Q: What does PET-MAD-S 1.6 (machine-learned potential) give for CdZn3S3Te [P3m1] (ε_[1-100] = -0.75%, uniaxial) (remark: without LO-TO splitting)?
A: The highest zone-center phonon frequency is 333 cm⁻¹.

Q: What does r2SCAN give for RuSn2 [I4/mcm] (remark: without LO-TO splitting)?
A: The highest zone-center phonon frequency is 229 cm⁻¹.

Q: What does GFN1-xTB (tight binding) give for SnMo3S2Se6 [P3m1] (remark: doubtful: it relaxed to a cell whose proportions differ from the given one's by over 8%; without LO-TO splitting)?
A: The highest zone-center phonon frequency is 348 cm⁻¹.

Task: estimate the r2SCAN result for BaInGa3 [I-4m2] (remark: without LO-TO splitting).
Answer: highest zone-center phonon frequency 203 cm⁻¹

Task: estimate the PET-OMat-S (machine-learned potential) result for La2AsN [P4/mmm] (remark: without LO-TO splitting).
Answer: highest zone-center phonon frequency 200 cm⁻¹

Task: estimate the PET-MAD-S 1.6 (machine-learned potential) result for W2VSi2C5 [P3m1] (remark: without LO-TO splitting).
Answer: highest zone-center phonon frequency 777 cm⁻¹

Q: What does SG4 give for CaGeF6 [Fm-3m] (pressure: 4 GPa) (remark: without LO-TO splitting)?
A: The highest zone-center phonon frequency is 688 cm⁻¹.

Task: estimate the PET-OMAD-S (machine-learned potential) result for Ga5PAsSb3 [R3m] (ε_biax = +0.8% in the (10-10) plane) (remark: without LO-TO splitting).
Answer: highest zone-center phonon frequency 334 cm⁻¹

Q: What does r2SCAN give for NbVW [I4mm] (constrained to the VCrW lattice) (remark: without LO-TO splitting)?
A: The highest zone-center phonon frequency is 329 cm⁻¹.

Q: What does HSE06 give for Ba2LaRuO6 [P-1] (pressure: 16 GPa) (remark: not the ground state; without LO-TO splitting)?
A: The highest zone-center phonon frequency is 848 cm⁻¹.

Task: estimate the PET-OMAD-S (machine-learned potential) result for Hg2Zn4S3Se3 [P3m1] (+1% uniaxial strain along [0001]) (remark: without LO-TO splitting).
Answer: highest zone-center phonon frequency 322 cm⁻¹

Task: estimate the r2SCAN result for Nb4Ni [Fmmm] (remark: without LO-TO splitting).
Answer: highest zone-center phonon frequency 242 cm⁻¹

Task: estimate the PBEsol result for RbHgGaF6 [P312] (remark: without LO-TO splitting).
Answer: highest zone-center phonon frequency 492 cm⁻¹

Task: estimate the MACE-MPA-0 (machine-learned potential) result for Ba2CdO3 [C2/c] (remark: without LO-TO splitting).
Answer: highest zone-center phonon frequency 488 cm⁻¹

Task: estimate the HSE12 result for Ta5Rh [P4/mmm] (remark: without LO-TO splitting).
Answer: highest zone-center phonon frequency 197 cm⁻¹

Task: estimate the PBEsol result for Al2Se3 (aluminum selenide) [R-3] (remark: without LO-TO splitting).
Answer: highest zone-center phonon frequency 393 cm⁻¹